DFT results

GaAlP2 (P-4m2); DFT (r2SCAN); mean energy of the longitudinal polar phonons: 54 meV